Simulation summary

## CHCCHCHCO* fragmentation step giving CHCHCCH* + CO* on an Ir(100) slab
harmonic transition-state theory on RPBE//rev-vdW-DF2 results
log₁₀ of the forward rate constant k_f (s⁻¹) at 200 °C: 9.9
log₁₀ of the forward rate constant k_f (s⁻¹) at 300 °C: 10.5
log₁₀ of the forward rate constant k_f (s⁻¹) at 400 °C: 10.9
log10 of the reverse reaction rate per site in s⁻¹ at unit coverages and 300 °C: 0.7